Simulation summary

Compound; System; Method; Mean length of its Zn-S bonds to the surface before the kick [angstrom]; Intragroup Zn-S bond length before the kick [angstrom]; Intragroup S-H bond length before the kick [angstrom]; sum of Bader charges over the group's atoms prior to recoil [e]; Bader effective charge of the struck zinc atom before momentum transfer [e]; Average Bader charge on the bonded S neighbours prior to recoil [e]
zinc-blende ZnS(110), with one H2S for each top Zn, a third of them split into SH and H; recoil ejection of Zn(SH) from the surface, COM kick to Zn(SH) along the outward normal, 3 Zn-S bonds to slab, group's Zn at depth 2.71 Å from topmost atom, A_cell = 1.22 nm², T = 0 K; r2SCAN; 2.36; 2.29; 1.35; 0.40; 0.92; -0.79